PdSiSe3 in C2/m was studied in r2SCAN+rVV10, where its formation energy equals -0.46 eV/atom.
SrCaRh in Cmce was studied in r2SCAN meta-GGA, where its formation energy equals -0.24 eV/atom.